| Crystal | Symmetry | Theory | Result |
|---|---|---|---|
| trigonal BaNi₂F₆ | P3̄1m | r2SCAN+rVV10 | volume 14.9 Å³/atom |
| orthorhombic ZnVCl₄ | Pmc2₁ | r2SCAN linear response, mean field | mean-field Néel temperature by linear response 564 K |